Simulation summary

The recoil ejection of Hf(NH3) from the surface of aminated monoclinic HfO2(001), with 3.8 bridging NH2 and 3.8 bridging OH per nm², then modified (added HF: 0.9 per nm²) (kick along the outward normal to the group Hf(NH3) as a whole, which has 5 Hf-O and 1 Hf-F bonds to the surface and whose Hf lies 2.72 Å below the highest atom, 1.06 nm² cell at 0 K, one trajectory after a recoil of 19.27 eV, the departing fragment being the kicked atoms with any ligands that hung on them, less any that have broken away) was studied in r²SCAN molecular dynamics (remark: may be off, as the trajectory didn't conserve energy well), where its maximum force holding the departing fragment back equals 6.74 eV/Å and its Δz at F_max for the departing fragment equals 1.57 Å.